Simulation summary

| formula | space group | system | method | remark | density of states within about 0.2 eV of the Fermi energy [states/eV per atom] |
|---|---|---|---|---|---|
| (10$\bar{1}$0)-oriented Fr$_2$BiF$_6$ surface | P$\bar{3}$m1, no. 164 | 11.4 Å thick layer | HSE06 | doubtful: the average over energy may be far from the value at the Fermi level itself, and can even change the other way | 0.540 |
| Mo2Rh2Pt5 | C2/m | - | vdW-DF2 | - | 0.876 |